Computed values

Calculations on La2Co4SiGe3 (Amm2) with DFT-r2SCAN yield a density of 7.527 g/cm³, a mean distance to the nearest neighbour of 2.463 Å, a lattice constant a of 5.663 Å, a lattice constant b of 5.660 Å, a lattice constant c of 10.46 Å and a mean distance from Ge to its 4 nearest neighbours of 2.340 Å.